First-principles data

The initial uptake of MoF6 with no inhibitor on θ-TaN(0001), with a full layer of NH in the places of the next N versus amorphous Si3N4 with 4.3 NH2 and 4.3 NH per nm² (precursor at 10 Pa) was studied in transition-state theory on rev-vdW-DF2//r2SCAN+rVV10 (no better than guessing on published processes) (remark: this method missed its lab check on sticking probabilities; first steps on ideal surfaces, not a film's selectivity; one patch of a glass that a learned potential made; the slab has a lower form; this approach missed its lab check on selectivity; uptake on NH-covered TaN may be too high), where its uptake rate ratio, NH-covered TaN versus Si3N4 (log10), at 250 °C equals -4.7, its uptake rate ratio, NH-covered TaN versus Si3N4 (log10), at 400 °C equals -3.5 and its uptake rate ratio, NH-covered TaN versus Si3N4 (log10), at 550 °C equals -2.8.